| Formula | Space group | System | Theory | Remark | Result |
|---|---|---|---|---|---|
| decomposition of SiH3Cl* to SiH2Cl* + H* over silicon-terminated tetragonal MoSi2(112) with preadsorbed iodine (5.6 atoms/nm²) | - | in-plane cell area 1.24 nm² | harmonic transition-state theory on optB88-vdW//rev-vdW-DF2 | the same calculation in rev-vdW-DF2 missed its lab check on clean surfaces' barriers; the surface itself rearranges; the layer rearranges into a higher form than its reference, and a lower one may exist; the search may have missed a lower arrangement of the layer | log10 of the rate constant of the forward reaction in s⁻¹ at 200 °C -1.5; log10 of the rate constant of the forward reaction in s⁻¹ at 300 °C 0.7; log10 of the rate constant of the forward reaction in s⁻¹ at 400 °C 2.3; log₁₀ of the reaction probability per gas-surface collision at 300 °C, without blocking by the layer -11.8 |
| bixbyite Y2O3 | - | defect pair of substitutional Ge on the Y site and an interstitial H atom, charge +1, spin 1/2, on the Y site with 6 O at a mean 2.28 Å, about C1 symmetry, nucleus: Y with 6 O at 2.22 to 2.33 Å, 3.71 Å from the atom with the most spin | HSE | this charge is never the stable one; the isotropic part lacks core polarization | ⁸⁹Y Fermi contact coupling a_iso -7.47 MHz; ⁸⁹Y dipolar hyperfine coupling constant T (A∥ = A_iso + 2T) -0.74 MHz |
| MoN | Pnma, #62 | substitutional Cd on the Mo site, element-rich limits at μi = μi(pure element) or where a vacancy formation energy reaches zero, other compounds neglected | r²SCAN | not checked against measurements; the perfect host can distort, which makes this less sure | heat of solution of bulk cadmium at the Mo-rich limit 3.22 eV; heat of solution of bulk cadmium at the N-rich limit 2.19 eV |
| hydrogen interstitial in low-density a-InGaZnO4 with a density of 5.24 g cm⁻³ | - | sample #8, 168 atoms | DD-PBE0 | a learned potential made the glass; the activation energy is too high, to judge by measurements | percolation barrier for migration, referenced to the deepest site, charge +1 1.46 eV |
| an O vacancy near the interface of amorphous Al2O3 on ZnO(11-20) | - | 5.5 Å into the ZnO from interface 1, at a site bonded to 4 Zn | TASK | one site in one model; the same calculation in HSE06 missed its lab check | defect transition level (+2/0) above EV of ZnO 0.54 eV |
| a regular Al-O bond near the interface of SiO2 on the polar faces of Al0.25Ga0.75N | - | 0.1 Å into the amorphous SiO2 from interface 1, the metal face, (0001), of Al0.25Ga0.75N against SiO2, total charge 0, reaction: Al-O + H2 → Al-H + H-O | r²SCAN | one path at one site in one model; the reactants have a lower arrangement; not checked against measurements | Ea,fwd 0.59 eV; reaction energy, ΔE 0.54 eV |
| gaseous GeBrI3 | - | name: bromotriiodogermane | binary-encounter-Bethe (BEB) theory on G0W0 levels//ωB97X-D3(BJ) | not checked against measurements | Maxwell-averaged electron ionisation rate coefficient ⟨σv⟩ at Te = 2 eV 1.1e-15 m³/s; Maxwell-averaged electron ionisation rate coefficient ⟨σv⟩ at Te = 3 eV 8.5e-15 m³/s; Maxwell-averaged electron ionisation rate coefficient ⟨σv⟩ at Te = 5 eV 4.9e-14 m³/s; Maxwell-averaged electron ionisation rate coefficient ⟨σv⟩ at Te = 10 eV 2.1e-13 m³/s |
| a CuInP2S6-type monolayer of AgScP2S6 | - | relaxed from a polar start, dipole pointing up | r2SCAN+rVV10 | not checked against measurements; it has no polar well | shortest Ag–S interatomic distance for Ag with 6 neighbours 2.78 Å; largest Ag–S interatomic distance for Ag with 6 neighbours 2.79 Å; shortest Sc–S interatomic distance for Sc with 6 neighbours 2.60 Å; largest Sc–S interatomic distance for Sc with 6 neighbours 2.61 Å |
| antiferrodistortive TiSrO3 | - | substitutional Ru on the Ti site, charge 0, spin 1, about C1 symmetry, nucleus: Ti with 6 O at 1.87 to 2.04 Å, 3.92 Å from the atom with the most spin | r2SCAN on HSE06 geometries | not checked against measurements; some of the distortion may be the host's own | quadrupole coupling constant eQV_zz/h for titanium-47 11.6 MHz |
| outward transport of nitrogen atoms at the NiAl (100) facet terminated by aluminum | - | nitrogen at 1.5 atoms per nm², moving from its lowest energy minimum at depths of 2.15 to 4.3 Å to its lowest at depths up to 2.15 Å | BEEF-vdW on rescaled rev-vdW-DF2 geometries | not checked against measurements; run without spin, though it may be magnetic | overall electronic energy barrier (w/o ZPVE) 0.32 eV |
| amorphous phase of In-Ga-Zn-O with 2:3:1 cation stoichiometry | - | O atom (bonded to 2 In, 1 Ga and 1 Zn at 1.89 to 2.43 Å), pristine, quenched model 5 | HSE06 on r2SCAN geometries | such values missed their lab check; a learned potential made the glass | C_Q (e²qQ/h) of ¹⁷O -3.72 MHz |
| the aqueous cleavage of the Si-O bond of SiF3-OAl(OH)3⁻ (a cluster model of a silicate of Al) by water (helped by H3PO4) | - | 3 further explicit waters, etchant at 1 mol/L, associative path | r2SCAN-D4/SMD//B3LYP-D4 | this method missed its lab check; in ωB97M-V/SMD it lies below a neighboring minimum, so is no barrier from that side; includes the metal's uptake of water; the metal may hold too few waters; forms with a further bridge, which can be much lower, were left out | fourth transition-state free energy with respect to infinitely separated reactants (hydrogen transfer, 25 °C) -19.4 kJ/mol |